Computed values

r²SCAN predicts that calcium peroxide (I4/mmm) has a mean Ca Bader volume of 11.1 Å^3 and a mean O Bader volume of 12.4 Å^3.
r²SCAN gives the lithium iridium hydride Li$_3$IrH$_6$ (Pnma) a mean Li Bader volume of 3.6 Å^3, a mean Ir Bader volume of 21.5 Å^3 and a mean H Bader volume of 8.8 Å^3.